First-principles data

* Al<sub>4</sub>Ir<sub>5</sub>Mg (P4/mmm, tetragonal): r²SCAN L* value 73, color coordinate a* 1, colour coordinate b* 3, CIELAB chroma 3
* Sn<sub>2</sub>InPd<sub>4</sub>Ca (R-3m, rhombohedral): r²SCAN L* value 73, color coordinate a* 3, colour coordinate b* 3, CIELAB chroma 4
* Rh<sub>3</sub>Mg<sub>3</sub>Sc (Cmmm, orthorhombic): r²SCAN L* value 77, color coordinate a* -1, colour coordinate b* 3, CIELAB chroma 3
* Cu<sub>2</sub>Pd<sub>8</sub>Sb (C2/m, monoclinic): r²SCAN L* value 82, color coordinate a* 0.00, colour coordinate b* 4, CIELAB chroma 4
* Al<sub>2</sub>GaZn (P4/mmm, tetragonal): r²SCAN L* value 96, color coordinate a* 0.00, colour coordinate b* 0.00, CIELAB chroma 0.00
* AlAu<sub>4</sub>Cu<sub>2</sub> (I4/mmm, tetragonal): r²SCAN L* value 83, color coordinate a* 3, colour coordinate b* 9, CIELAB chroma 9
* La<sub>3</sub>SbPO (P2<sub>1</sub>/m, monoclinic): r2SCAN+rVV10 L* value 61, color coordinate a* -1, colour coordinate b* -1, CIELAB chroma 1
* TaTi<sub>3</sub> (Cmcm, orthorhombic): r²SCAN L* value 80, color coordinate a* -1, colour coordinate b* 3, CIELAB chroma 3
* Zr5AgIn4 (P4/mmm): r²SCAN L* value 74, color coordinate a* 1, colour coordinate b* 1, CIELAB chroma 2
* CoZr<sub>2</sub> (I4/mcm, tetragonal): r²SCAN L* value 82, color coordinate a* -2, colour coordinate b* 5, CIELAB chroma 5
* Pd<sub>3</sub>K<sub>2</sub>As (R-3m, rhombohedral): r²SCAN L* value 70, color coordinate a* -1, colour coordinate b* -2, CIELAB chroma 2
* BaLaRu2Ge2 (P4mm): r²SCAN L* value 72, color coordinate a* -1, colour coordinate b* 4, CIELAB chroma 4
* Ba5Te4I (Immm): r2SCAN+rVV10 L* value 45, color coordinate a* 0.00, colour coordinate b* -12, CIELAB chroma 12
* Ga<sub>2</sub>Zr<sub>5</sub>C<sub>3</sub> (R-3m, rhombohedral): r²SCAN L* value 74, color coordinate a* 2, colour coordinate b* 2, CIELAB chroma 3
* GaFeIr<sub>2</sub> (Fm-3m, cubic): r²SCAN L* value 78, color coordinate a* -2, colour coordinate b* -1, CIELAB chroma 2
* In<sub>6</sub>Pd<sub>4</sub>Ba (P-6m2, hexagonal): r²SCAN L* value 85, color coordinate a* 0.00, colour coordinate b* 12, CIELAB chroma 12
* YTiIr2Al (I-4m2): r²SCAN L* value 75, color coordinate a* -2, colour coordinate b* -2, CIELAB chroma 3
* OsDyB<sub>2</sub> (Pnma, orthorhombic): r²SCAN L* value 75, color coordinate a* -2, colour coordinate b* 3, CIELAB chroma 3
* Zn<sub>6</sub>Cu<sub>5</sub>Ru (Immm, orthorhombic): r²SCAN L* value 85, color coordinate a* -1, colour coordinate b* 8, CIELAB chroma 8
* GaSbS (Cmc2<sub>1</sub>, orthorhombic): r2SCAN+rVV10 L* value 74, color coordinate a* 4, colour coordinate b* 16, CIELAB chroma 17
* Mg4As3 (I-43d): r²SCAN L* value 61, color coordinate a* -4, colour coordinate b* -12, CIELAB chroma 13
* HgRhPu (Cmcm, orthorhombic): r²SCAN L* value 79, color coordinate a* -2, colour coordinate b* 5, CIELAB chroma 6
* FeCaSi (P4/nmm, tetragonal): r²SCAN L* value 76, color coordinate a* 3, colour coordinate b* 4, CIELAB chroma 5
* Ba<sub>2</sub>Au<sub>6</sub>SiBi (R-3m, rhombohedral): r²SCAN L* value 80, color coordinate a* 0.00, colour coordinate b* 2, CIELAB chroma 2